{"compound": "Ta diffusion within the Σ5 symmetric tilt grain boundary with (310) boundary plane and [001] tilt axis in fcc Cu", "method": "DFT (r2SCAN)", "remark": "this method missed its lab check", "total activation energy for diffusion along [001] [eV]": 1.85, "total activation energy for diffusion along [13̄0] [eV]": 2.15, "minimum activation energy over directions, referenced to bulk diffusion [eV]": -0.03, "E_a,gb(min) − E_a,bulk + ΔE_seg [eV]": -1.13}